Simulation summary

At the GGA-PBE level, niobium trisulfide-V shows a calculated density of 3.83 g/cm³, an energy above the lowest-energy combination of other phases of 43 meV/atom, a cohesion energy of 4.82 eV/atom and a density of states at the Fermi energy of 0.29 per eV per atom. Experiment gives NbS3 (distorted ZrSe3 type, P-1) a density of 4.143 g/cm³.
According to r²SCAN, HfZrO4 (space group P21) has a calculated density of 8.20 g/cm³, an energy above the lowest-energy combination of other phases of 19 meV/atom and a cohesion energy of 7.66 eV/atom.
At the r²SCAN level, tetragonal CdCuTi₂ (space group P4/nmm) shows a calculated density of 6.86 g/cm³, an energy above the lowest-energy combination of other phases of 6 meV/atom, a cohesion energy of 3.68 eV/atom and a density of states at the Fermi energy of 0.49 per eV per atom.
According to r²SCAN, orthorhombic InSnO₅B (space group Cmc2₁) has a calculated density of 5.80 g/cm³, an energy above the lowest-energy combination of other phases of 164 meV/atom and a cohesion energy of 5.22 eV/atom.
At the r²SCAN level, tetragonal RhAcN (space group P4/mmm) shows a calculated density of 9.74 g/cm³, an energy above the lowest-energy combination of other phases of 14 meV/atom, a cohesion energy of 5.49 eV/atom and a density of states at the Fermi energy of 0.41 per eV per atom.
According to r²SCAN, magnesite (MgCO3) (space group R-3c) has a calculated density of 3.02 g/cm³, an energy above the lowest-energy combination of other phases of -150 meV/atom and a cohesion energy of 5.78 eV/atom. Measurements on it find a density of 3.009 g/cm³ (298 K, X-ray) and a cohesive energy of 2707.7 kJ/mol (298.15 K, atomisation enthalpy at 298 K).
At the r²SCAN level, hexagonal NiFeP (space group P-62m) shows a calculated density of 7.16 g/cm³, an energy above the lowest-energy combination of other phases of 8 meV/atom, a cohesion energy of 4.66 eV/atom and a density of states at the Fermi energy of 0.42 per eV per atom.
At the r²SCAN level, tetragonal AlPtRh₃Mg₄ (space group I4mm) shows a calculated density of 7.63 g/cm³, an energy above the lowest-energy combination of other phases of 22 meV/atom, a cohesion energy of 4.34 eV/atom and a density of states at the Fermi energy of 0.21 per eV per atom.
At the r2SCAN+rVV10 level, luzonite Ga3AlAs4 (space group P-43m) shows a calculated density of 4.93 g/cm³, an energy above the lowest-energy combination of other phases of 3 meV/atom and a cohesion energy of 3.61 eV/atom.
At the r2SCAN+rVV10 level, orthorhombic MgCaSrAs₂ (space group Cmc2₁) shows a calculated density of 3.82 g/cm³, an energy above the lowest-energy combination of other phases of -24 meV/atom and a cohesion energy of 3.72 eV/atom.
At the r2SCAN+rVV10 level, rhombohedral TlKBr₂ (space group R-3m) shows a calculated density of 4.71 g/cm³, an energy above the lowest-energy combination of other phases of 19 meV/atom and a cohesion energy of 3.01 eV/atom.
According to r²SCAN, cubic MgCaS₂ (space group Fd-3m) has a calculated density of 2.63 g/cm³ and a cohesion energy of 4.47 eV/atom.